PbSnSe2 in R-3m, neutral Pb-on-Sn antisite, 28-atom cell / PBE0 (remark: doubtful: the step to a band edge, which was taken from another method's bands, may not hold here) / calculated gap between filled and empty levels 0.126 eV
ordered W0.75Mo0.25Se1.5Te0.5 in P-6m2, hexagonal, point defect W_i[0], supercell of 36 atoms / DFT (PBE) (remark: doubtful: the cells may differ in a second way, such as a distortion that only some of them made, so their differences needn't come from the stated change) / calculated gap between filled and empty levels 0.000 eV
Ba2PCl in R-3m, rhombohedral, point defect S_Cl, sublattice concentration 1/7 / PBE0 / calculated gap between filled and empty levels 1.671 eV / net spin moment of the cell 1 μB / largest spin moment on one atom 0.102 μB
In4AlAsP4 in Cm, neutral Al-on-P antisite (site 1 of 4), 30-atom cell / DFT-LDA / calculated gap between filled and empty levels 0.000 eV
SnBr2 (tin bromide) in Pnma, orthorhombic, point defect v_Sn[0], supercell of 24 atoms / r2SCAN meta-GGA / calculated gap between filled and empty levels 1.298 eV
In5GaP5Sb in P3m1 / optB88-vdW / calculated gap between filled and empty levels 0.000 eV
YScGaN3 (yttrium scandium gallium nitride) in P3m1, trigonal, point defect C_N (next to 3 Ga and 3 Sc), sublattice concentration 1/12 / HSE06 hybrid DFT / calculated gap between filled and empty levels 0.534 eV / largest spin moment on one atom 0.312 μB
ordered Ge0.25Si0.75 in P2/m, monoclinic, point defect P_Si (next to 1 Ge and 3 Si), sublattice concentration 1/24 / GFN1-xTB (tight binding) / calculated gap between filled and empty levels 0.000 eV
ordered In0.75Ga0.25S in P3m1, trigonal, point defect Cl_S (site 1 of 4), dopant: Cl, 25% / DFT-LDA / calculated gap between filled and empty levels 0.000 eV
TiSnS3Se in P3m1, trigonal, point defect S_Se[0], supercell of 24 atoms / PBE+D3(BJ) / calculated gap between filled and empty levels 0.033 eV
In3P2Sb in P3m1, trigonal, point defect Te_Sb, sublattice concentration 1/4 / DFT (PBE) / calculated gap between filled and empty levels 0.000 eV
Pb4Sn3S2Se5 in C2, monoclinic, point defect Al_Sn (next to 6 Se), sublattice concentration 1/6 / DFT (PBEsol) / calculated gap between filled and empty levels 0.000 eV
AlPS4 in I-4, tetragonal, point defect Ge_P, dopant: Ge, 20% / r2SCAN0 / calculated gap between filled and empty levels 0.000 eV
Ga5Al2As7 (gallium aluminum arsenide) in Cm, monoclinic, point defect As_i[0], supercell of 42 atoms / DFT (PBE) / calculated gap between filled and empty levels 0.000 eV
orthorhombic Sb2Se3, point defect Si_Sb (5-fold site), dopant: Si, 6.25% / DFT-LDA / calculated gap between filled and empty levels 0.046 eV
KS (potassium sulfide) in P-62m, hexagonal, point defect Br_S (site 2 of 2), dopant: Br, 16.7% / DFT (PBEsol) / calculated gap between filled and empty levels 0.000 eV
ordered Ge0.4Si0.6 in C2/m, monoclinic, point defect Co_Si (site 2 of 3), dopant: Co, 8.33% / optB86b-vdW / calculated gap between filled and empty levels 0.000 eV
YScAlN3 (yttrium scandium aluminum nitride) in P3m1, trigonal, point defect C_N (next to 3 Al and 3 Sc), sublattice concentration 1/12 / vdW-DF-cx / calculated gap between filled and empty levels 0.000 eV
ordered SnS1.5Se0.5 in R-3m, rhombohedral, point defect Sb_Sn (next to 6 S), dopant: Sb, 25% / r2SCAN+D3(BJ) / calculated gap between filled and empty levels 0.000 eV
ordered W0.75Mo0.25S0.75Se1.25 in P3m1, trigonal, point defect I_Se (site 4 of 5), sublattice concentration 1/15 / DFT (PBE) / calculated gap between filled and empty levels 0.000 eV
W2S3Se in P3m1, neutral W-on-Se antisite, 24-atom cell / rev-vdW-DF2 / calculated gap between filled and empty levels 0.000 eV
ordered In0.2Al0.8Sb in Cm, monoclinic, point defect Ti_Al (site 3 of 4), sublattice concentration 1/12 / HSE06 hybrid DFT / calculated gap between filled and empty levels 0.799 eV / net spin moment of the cell 1 μB / largest spin moment on one atom 0.921 μB
C in R-3m, rhombohedral, point defect Li_i[0], supercell of 36 atoms / rVV10 / calculated gap between filled and empty levels 0.000 eV
In6PAs5 in P3m1, Se substituting for As (site 2 of 5), 1 in 20 / r2SCAN meta-GGA / calculated gap between filled and empty levels 0.000 eV
CuCr4AlTe8 (copper chromium aluminum telluride) in I-4m2, tetragonal, point defect Cl_Te (next to 1 Al and 3 Cr), sublattice concentration 1/16 / DFT (PBE) (remark: doubtful: the moment doesn't fit the electron count, so bands are partly filled on this k-mesh) / calculated gap between filled and empty levels 0.000 eV
CdO (cadmium oxide) in Imm2, orthorhombic, point defect Cu_i[0], biaxially strained by -1% in the (110) plane, cell of 32 atoms / DFT (PBEsol) / calculated gap between filled and empty levels 0.000 eV
2H-MoTe2 in P63/mmc, Fe substituting for Mo, under +2% of biaxial strain in the (0001) plane, 1 in 8 / r2SCAN+rVV10 / calculated gap between filled and empty levels 0.000 eV
ordered WS0.5Se1.5 in P-3m1, trigonal, point defect v_W[0] (next to 6 Se), supercell of 36 atoms / r2SCAN meta-GGA (remark: doubtful: the moment doesn't fit the electron count, so bands are partly filled on this k-mesh) / calculated gap between filled and empty levels 0.000 eV
Pb2Mg3As2O2 in I4/mmm, tetragonal / DFT-LDA / calculated gap between filled and empty levels 0.022 eV
CuSnF6 (copper tin fluoride) in P-1, triclinic / HSE06 hybrid DFT / calculated gap between filled and empty levels 4.360 eV / largest spin moment on one atom 0.849 μB
Al16As4PN11 in I-42m, tetragonal / HSEsol / calculated gap between filled and empty levels 0.000 eV
ordered GaTe0.25Se0.625S0.125 in P3m1, trigonal, point defect Br_Te (site 2 of 2), dopant: Br, 25% / PBE+D3(BJ) / calculated gap between filled and empty levels 0.000 eV